Calculated properties

bulk anatase (I41/amd) TiO2 was studied in r2SCAN+rVV10 (remark: not checked against measurements; these methods wrongly put other TiO2 phases below rutile), where its energy relative to the bulk rutile (P42/mnm) phase equals -4.3 meV per cation.